Within SCAN, Ca-site Au (AuCa) in tetragonal MgCaF4 (I4_1md) (1/4 substitution) is found to have a net spin magnetization integrated over the cell of 1 μ_B and a largest atomic spin magnetic moment of 0.681 μ_B.

A sheet of InSbSeTe2 (R3m) (3 layers) was studied in PBE+D3(BJ), where its energy of cleavage equals 0.49 J/m^2.

N-site C (CN) (site 2 of 4) in monoclinic GeSi2N4 (P2_1/m) (1/16 substitution) was studied in MACE-MPA-0 (machine-learned potential), where its substitution energy equals 2.76 eV.

The neutral C self-interstitial (C(i)) in trigonal Al2Ta3Ti3C4 (P3m1) (48-atom supercell) was studied in r2SCAN meta-GGA, where its D(E) averaged from about 0.4 eV below to about 0.4 eV above EF equals 0.334 states/eV per atom.

Sn-site Nb (NbSn) (site 1 of 2) in rhombohedral LiSbSn2O6 (R3) (1/6 substitution) was studied in PET-OMat-S (machine-learned potential), where its substitution energy equals -2.44 eV.

Within DFT (PBEsol), N-site O (ON) (site 1 of 2) in orthorhombic Hf4CN3 (Cmmm) (1/12 substitution) is found to have a D(E) averaged from about 0.4 eV below to about 0.4 eV above EF of 0.261 states/eV per atom.

A neutral Cl vacancy in a sheet of Cu2WP2Cl2 (28-atom cell) was studied in DFT (PBEsol), where its net spin magnetization integrated over the cell equals 1 μ_B and its largest atomic spin magnetic moment equals 0.261 μ_B.

Within PBE+D3(BJ), the (0001) surface of β-Ge3N4 (P63/m) (7.8 Å film) is found to have a specific surface energy of 2.20 J/m^2.

A neutral Si-on-C antisite (site 3 of 5) in GeSi4C5 (R3m) (40-atom cell, from the pure elements) was studied in PET-OMAD-S+D3(BJ) (machine-learned potential), where its ΔEf equals 3.76 eV.

Within DFT (PBEsol), the (010) surface of TeO2 (P212121) (4.9 Å film) is found to have an EA of 2.65 eV.

Within DFT (PBEsol), Si-site B (BSi) (site 2 of 3) in tetragonal GeSi5 (I-4m2) (1/25 substitution) is found to have a lattice parameter a of 3.832 angstrom, a lattice constant c of 16.18 angstrom, a ⟨d⟩ from the doped site to its 4 NNs of 2.056 angstrom and a per-atom volume change ΔV/V0 of -3.124 %.

Within DFT (PBEsol), a (10-10) film of ZnS (about 13 Å thick, with Se for the outermost S) is found to have an EA of 3.95 eV.